Ni$_2$Cu$_5$Zn$_5$ (space group C2/m, no. 12) by r²SCAN → unscreened plasma energy of the conduction electrons 6.75 eV, minimum unscreened plasma energy over polarizations 6.40 eV, lowest volume plasmon energy E$_p$ 12.17 eV, −ε′/ε″ (633 nm) 0.78, solar-weighted absorptance of an optically thick sample 26 %, daylight transmission at 10 nm thickness 28 %
LaY$_2$Mg$_6$ (space group P6/mmm, no. 191) by r²SCAN → unscreened plasma energy of the conduction electrons 3.73 eV, minimum unscreened plasma energy over polarizations 3.09 eV, lowest volume plasmon energy E$_p$ 11.51 eV, −ε′/ε″ (633 nm) 0.62, solar-weighted absorptance of an optically thick sample 34 %, daylight transmission at 10 nm thickness 30 %
SrSn$_8$ (space group I4/mmm, no. 139) by r²SCAN → unscreened plasma energy of the conduction electrons 5.57 eV, minimum unscreened plasma energy over polarizations 5.03 eV, lowest volume plasmon energy E$_p$ 12.86 eV, −ε′/ε″ (633 nm) 0.64, solar-weighted absorptance of an optically thick sample 22 %, daylight transmission at 10 nm thickness 10 %
WRuIr$_6$ (space group P4/mmm, no. 123) by r²SCAN → unscreened plasma energy of the conduction electrons 6.53 eV, minimum unscreened plasma energy over polarizations 6.25 eV, −ε′/ε″ (633 nm) 0.18, solar-weighted absorptance of an optically thick sample 27 %, daylight transmission at 10 nm thickness 10 %, spectral extent of optical hyperbolicity 0.00 eV
Mg$_2$PdSn (space group P6$_3$/mmc, no. 194) by r²SCAN → unscreened plasma energy of the conduction electrons 4.74 eV, minimum unscreened plasma energy over polarizations 2.81 eV, lowest volume plasmon energy E$_p$ 13.28 eV, −ε′/ε″ (633 nm) 0.07, solar-weighted absorptance of an optically thick sample 41 %, daylight transmission at 10 nm thickness 20 %
LaTiIr$_2$Zn (space group I$\bar{4}$m2, no. 119) by r²SCAN → unscreened plasma energy of the conduction electrons 3.20 eV, minimum unscreened plasma energy over polarizations 3.08 eV, lowest volume plasmon energy E$_p$ 11.70 eV, solar-weighted absorptance of an optically thick sample 43 %, daylight transmission at 10 nm thickness 18 %, spectral extent of optical hyperbolicity 0.00 eV
Ca2MgPd3Al4 (space group P-4m2) by r²SCAN → unscreened plasma energy of the conduction electrons 5.37 eV, minimum unscreened plasma energy over polarizations 3.65 eV, lowest volume plasmon energy E$_p$ 13.06 eV, −ε′/ε″ (633 nm) 2.1, solar-weighted absorptance of an optically thick sample 23 %, daylight transmission at 10 nm thickness 46 %
PtAuZn$_2$ (space group Pmm2, no. 25) by r²SCAN → unscreened plasma energy of the conduction electrons 7.90 eV, minimum unscreened plasma energy over polarizations 5.89 eV, −ε′/ε″ (633 nm) 1.1, solar-weighted absorptance of an optically thick sample 26 %, daylight transmission at 10 nm thickness 36 %, spectral extent of optical hyperbolicity 0.00 eV